Simulation summary

CdHgZn2Se2Te2 in Pmm2, 1 + 1 superlattice
functional: RPBE
hole effective mass (harmonic mean over directions): 0.108 m₀

rhombohedral In2GaAlO6 in R3
functional: WC
hole effective mass (harmonic mean over directions): 1.632 m₀

Zn2SSe in P3m1
functional: r2SCAN meta-GGA
hole effective mass (harmonic mean over directions): 0.378 m₀

orthorhombic MgCd3Se2S2 in Cmm2, 1/1 superlattice
functional: GGA-PBE
hole effective mass (harmonic mean over directions): 0.355 m₀

CsAgO in Cmcm
functional: GGA-PBE
hole effective mass (harmonic mean over directions): 0.776 m₀

trigonal LiGaSe2 in P-3m1
functional: PBE+D3
hole effective mass (harmonic mean over directions): 0.406 m₀

orthorhombic Al2Ga2PAs2Sb in Amm2, 1/1 superlattice
functional: GGA-PBEsol
remark: doubtful: the gap is so narrow that the bands may be inverted
hole effective mass (harmonic mean over directions): 0.106 m₀

tetragonal CsKSn2I6 in P4/mmm, 1/1 superlattice
functional: LAK
hole effective mass (harmonic mean over directions): 0.061 m₀

rhombohedral Al2LaYO6 in R-3, 2/2 superlattice
functional: GGA-PBEsol
remark: doubtful
hole effective mass (harmonic mean over directions): 1.675 m₀

HfGeSi4C6 in P3m1, 1 + 1 superlattice
functional: GGA-PBEsol
hole effective mass (harmonic mean over directions): 0.631 m₀

trigonal ordered ZnSe0.5Te0.5 in P3m1
functional: PBE+D3(BJ)
hole effective mass (harmonic mean over directions): 0.218 m₀

tetragonal ordered CdSe0.5Te0.5 in P-4m2
functional: WC
hole effective mass (harmonic mean over directions): 0.113 m₀

monoclinic MgZnSi2O6 in Cm, 1/1 superlattice
functional: GGA-PBE
remark: doubtful
hole effective mass (harmonic mean over directions): 3.205 m₀

trigonal HgZnSSe in P3m1
functional: SCAN
hole effective mass (harmonic mean over directions): 0.168 m₀

monoclinic ordered Ga0.5Al0.5Sb in Cm
functional: GGA-PBE
hole effective mass (harmonic mean over directions): 0.114 m₀

trigonal LaYO3 in P-3m1, 2/2 superlattice
functional: GGA-PBE
remark: doubtful
hole effective mass (harmonic mean over directions): 3.398 m₀